r2SCAN+rVV10 gives the (001) Tl4Nb2S11 surface (space group P-1) (terminated by Tl over S) an E_surf of 0.3 J/m^2.
r2SCAN meta-GGA gives the (111) Ba2MgSeO6 surface (space group Fm-3m) (terminated by half a layer of Mg over Ba) an E_surf of 1.1 J/m^2.
r2SCAN meta-GGA predicts that the (110) LuCu2O4 surface (space group C2/c) (terminated by half a layer of Cu over LuO) has an E_surf of 2.1 J/m^2.
r2SCAN meta-GGA predicts that the (100) cubic SrNbO3 surface (terminated by half a layer of SrO over NbO2) has an E_surf of 1.4 J/m^2.